## L12 trinickel silicide, iridium atom occupying a nickel lattice site (Ir(Ni)), 1 in 24
MACE-MPA-0 (machine-learned potential) results
substitution energy: 0.4 eV

## 2H-tantalum(IV) sulfide (space group #194), molybdenum atom occupying a tantalum lattice site (Mo(Ta)), 1 in 8
HSE06+D3(BJ) results
remark: doubtful: it includes the strain energy of another functional's geometry
substitution energy: 0.7 eV

## Na₂SrSnCl₆ (space group #146), zinc atom occupying a sodium lattice site (Zn(Na)) (site 1 of 2), 1 in 8
r2SCAN results
substitution energy: 3.9 eV

## GaAl₃As₂Sb₂ (space group #115), zinc atom occupying a gallium lattice site (Zn(Ga)), 1 in 4
HSE06 results
substitution energy: 0.8 eV

## monoclinic Cu2SiS3 (space group Cc), Ag substituting for Si, 1 in 6
PBEsol results
substitution energy: 2.1 eV

## Zr₃Al₂O (space group #213), sulfur atom occupying an oxygen lattice site (S(O)), 1 in 4
PBEsol results
substitution energy: 2.3 eV

## CaNi4Au8 (space group C2/m), Ga substituting for Au (14-fold site), 1 in 16
PBEsol results
substitution energy: -0.5 eV

## V₆RhSi (space group #200), tin atom occupying a silicon lattice site (Sn(Si)), 1 in 4
PBEsol results
substitution energy: 1.7 eV

## SnGe₄ (space group #8), bismuth atom occupying a tin lattice site (Bi(Sn)) (site 1 of 2), 1 in 6
r2SCAN results
substitution energy: 1.0 eV

## Hf₃AlN (space group #63), tantalum atom occupying a hafnium lattice site (Ta(Hf)) (15-fold site), 1 in 18
OFR2 results
remark: doubtful: it includes the strain energy of another functional's geometry
substitution energy: 0.6 eV

## Ga₄Al₂AsSb₅ (space group #156), bismuth atom occupying an antimony lattice site (Bi(Sb)) (site 3 of 5), 1 in 20
r²SCAN+D4+SOC results
substitution energy: 0.7 eV

## Hf₂Ge (space group #140), beryllium atom occupying a germanium lattice site (Be(Ge)), 1 in 8
PBEsol results
substitution energy: 1.8 eV

## inverse perovskite Sm₃InN, thallium atom occupying an indium lattice site (Tl(In)), 1 in 8
r2SCAN results
substitution energy: -0.2 eV

## CaZnSn (space group F-43m), Cd substituting for Sn, 1 in 8
LDA results
substitution energy: 1.1 eV

## La₂Sc (space group #155), potassium atom occupying a lanthanum lattice site (K(La)) (next to 6 La and 6 Sc), 1 in 16
PBEsol results
substitution energy: 1.7 eV

## Zr₆FeGa₂ (space group #189), lead atom occupying a gallium lattice site (Pb(Ga)), 1 in 6
PET-MAD-S 1.6 (machine-learned potential) results
substitution energy: 0.4 eV

## monoclinic scandia, cadmium atom occupying a scandium lattice site (Cd(Sc)) (site 2 of 3), 1 in 18
HSE06 results
remark: doubtful: it includes the strain energy of another functional's geometry
substitution energy: 9.1 eV

## Ti₅Nb₃C₂N₆ (space group #6), hafnium atom occupying a niobium lattice site (Hf(Nb)) (next to 1 C and 5 N), 1 in 6
HSE06 results
remark: doubtful: it includes the strain energy of another functional's geometry
substitution energy: -1.2 eV

## WMoSTe₃ (space group #8), iodine atom occupying a tellurium lattice site (I(Te)) (site 1 of 3), 1 in 12
r2SCAN results
remark: doubtful: it includes the strain energy of another functional's geometry
substitution energy: 0.7 eV

## Ga₄AsSb₃ (space group #115), lead atom occupying a gallium lattice site (Pb(Ga)) (next to 2 As and 2 Sb), 1 in 16
r2SCAN results
remark: doubtful
substitution energy: 1.2 eV

## RbKNaSb (space group P-3m1), Bi substituting for Sb, 1 in 8
r2SCAN results
substitution energy: 0.2 eV

## KGaH (space group C2/m), Rb substituting for K, 1 in 24
PBEsol results
substitution energy: 0.1 eV

## Rh₇Sn (space group #225), antimony atom occupying a tin lattice site (Sb(Sn)), 1 in 4
HSE06 results
substitution energy: 0.0 eV

## zircon scandium vanadate, gold atom occupying a scandium lattice site (Au(Sc)), 1 in 6
LDA results
remark: doubtful: it includes the strain energy of another functional's geometry
substitution energy: 11.3 eV